Computed values

Au5Sn/ZnO(000-1) | r²SCAN | energy per unit interface area: 0.49 J/m2